Simulation summary

| Compound | Space group | Case | Functional | Remark | Result |
|---|---|---|---|---|---|
| bare anatase TiO2(101) | - | ordered monolayer of the amine C12H27N (R-NH2 → RNH2*, R = dodecyl), 3.45 molecules per nm², 2 per cell | optB88-vdW on rev-vdW-DF2 geometries | not checked against measurements | SAM formation energy per molecule vs the unfunctionalized surface and gas-phase precursor (negative if exothermic) -2.57 eV |
| CH₃NH₂* dissociation to CH₃NH* + H* over Si-terminated HfSi(210) (lattice constants b < c < a) | - | - | harmonic transition-state theory on rev-vdW-DF2 | this method missed its lab check on barriers | log10 k_fwd (s⁻¹) at 200 °C 2.9; log10 k_fwd (s⁻¹) at 300 °C 4.6; log10 k_fwd (s⁻¹) at 400 °C 5.9; log10 k_b (s⁻¹ per site, unit coverages) at 300 °C 7.3; log10 γ at 300 °C, γ = reaction probability per gas-surface collision -0.1 |
| gas-phase dissociative electron attachment e⁻ + Ge(CH2SiMe3)Cl3 → Ge(CH2SiMe3)Cl2⁻ + Cl | - | - | r2SCAN-D4//ωB97X-D3(BJ) | not checked against measurements | 0 K thermochemical threshold energy 1.12 eV |
| (011) surface of ferroelectric orthorhombic ZrO₂ (Pca2_1) | - | polar axis c, with water at a chemical potential of -1.5 eV from a free molecule's energy at 0 K, lowest termination found, mean of both sides, with H⁺ taken off on the polarization's positive face and H⁺ added on its negative one | r2SCAN+rVV10 | not checked against measurements | water coverage 2.6 H2O per nm² |
| Al at the Σ7 (21-30)[0001] symmetric tilt grain boundary in hcp Ru | - | 1.64 solute atoms per nm² | RPBE | the same calculation in r2SCAN missed its lab check | lowest segregation energy E_seg,min with respect to the most stable solute site in bulk Ru (negative if bound) -0.72 eV |
| F interstitial in amorphous In-Zn-O (In:Zn = 1:5) | - | site occupied as fluoride at defect charge -1, Zn cations 2.04, 2.16 and 2.33 Å from F, electron chemical potential at the CBM, ½F₂ reference state | DFT-r2SCAN | a learned potential made the glass; not checked against measurements; one site in one model | formation energy in charge state -1 -2.98 eV |
| 2H-AlN | - | C at the N position, overall spin moment 0 μB when the defect charge is +5, 1 μB when it is +4, metastable arrangement when it is +4 | DD-r2SCAN | it has rearranged away from the named sites; an unsure charge correction; such values missed their lab check | lattice relaxation energy in charge state +5, starting from the relaxed structure of charge state +4 1.09 eV; Huang–Rhys factor in charge state +5, starting from the geometry of charge state +4 27; ħΩ (charge +5, +5/+4 configuration coordinate) 35 meV; lattice relaxation energy in charge state +4, starting from the relaxed structure of charge state +5 1.19 eV; Huang–Rhys factor in charge state +4, starting from the geometry of charge state +5 24; ħΩ (charge +4, +5/+4 configuration coordinate) 44 meV |
| Σ11 [1-10](332) symmetrical tilt grain boundary in fcc aluminum | - | - | RPBE | the same calculation in r2SCAN missed its lab check | specific grain boundary energy 0.412 J m-2 |
| gas-phase dissociative ionization e⁻ + TaCl3(OtBu) → TaCl3 + OtBu⁺ (rearranged) + 2 e⁻ | - | - | B2GP-PLYP-D3(BJ)//ωB97X-D3(BJ) | not checked against measurements; a ground state's spin is unsure | 0 K thermochemical threshold energy 10.70 eV |
| gaseous AlF3(py) | - | name: trifluoro(pyridine)aluminium | ωB97X-D3(BJ) | - | aluminum–fluorine distance (centre to ligand) 1.664 angstrom; interatomic distance d(Al-N) 1.973 angstrom; smallest fluorine–aluminum–fluorine angle 115 °; widest angle at aluminum between two Al–F bonds 118 °; minimum F-Al-N angle 101 °; θ_max(F–Al–N) 104 ° |
| ScRuP | P-62m | r2SCAN structure | PBEsol + Boltzmann transport with a constant mean free path | the same calculation in r2SCAN missed its lab check; so anisotropic that a polycrystal's value can lie far from the mean | ordinary Hall coefficient R_0 at 295 K in a weak field parallel to a (negative for electron-like carriers) -1.73 ×10⁻¹⁰ m³/C; ordinary Hall coefficient R_0 in the low-field limit (T = 295 K, H ∥ c, negative for electrons) 48.8 ×10⁻¹⁰ m³/C; ordinary R_H at 295 K (low-field limit, directional average, negative if electron-like) 15.1 ×10⁻¹⁰ m³/C |
| amorphous Al2O3 on amorphous In3GaZn2O8 | - | In atom (bonded to 4 O at 2.03 to 2.12 Å; 3.5 Å from the defect's centre; 4.9 Å into the amorphous In3GaZn2O8 from the interface) at an O vacancy with added 2 H (charge +2; 2.0 Å into the amorphous In3GaZn2O8 from the interface) in a stack | HSE06 ΔSCF | atoms' shifts narrowly missed their lab check; one small model of the interface; includes a wider rearrangement of the stack; the passivant doesn't stay bonded at the defect | In 3d BE shift (reference: mean peak position inside the amorphous In₃GaZn₂O₈, defect absent) 0.94 eV |
| baddeleyite-type (P21/c) HfO₂ with 3.12% of O sites left empty and no charge compensation of the vacancies | - | coherent with the polar phase's (111) plane at -2% biaxial strain, in its own energetically preferred orientation, Hf₃₂O₆₂ simulation cell | DFT (LDA) | not checked against measurements; the monoclinic phase is strongly distorted | tr(ε^S)/3 (static, relative) 21.5; clamped static ε_⊥, with the long axis at approx. 55° and the twofold axis at approx. 55° to the film normal and the normal within its acute angle 19.5; ⟨ε_∞⟩ 5.50; lowest principal static dielectric constant at constant strain 15.5; ε_2^S (static, ε_1^S ≤ ε_2^S ≤ ε_3^S, principal values) 20.3; largest eigenvalue of the static dielectric tensor at fixed strain 28.6 |
| B-Ta₂O₅ | C2/c, #15 | Ca at the Ta position | DD-RSH-CAM | - | E(2-/-) - E_VBM 1.76 eV; E_CBM - E(2-/-) 3.89 eV; E(3-/2-) - E_VBM 2.44 eV; E_CBM - E(3-/2-) 3.21 eV |
| β-Ga2O3 (C2/m) with W on 4.17% of the Ga sites (1.6×10²¹ cm⁻³) | - | periodic array of neutral dopants, site beside 6 O, at the undoped r2SCAN lattice, site symmetry m, no spin-orbit coupling | LAK on r2SCAN geometries | not checked against measurements; dopant states pin the Fermi level, so the carrier count is an estimate | Fermi level position above the CBM 0.230 eV |
| elementary step CH₂NH₂* → CH₂NH* + H* on β-Mo₂N(001) (Mo/N termination) | - | - | harmonic transition-state theory on RPBE//rev-vdW-DF2 | the program warned about an electronic state | log10 k_fwd (s⁻¹) at 200 °C 2.2; log10 k_fwd (s⁻¹) at 300 °C 4.0; log10 k_fwd (s⁻¹) at 400 °C 5.4 |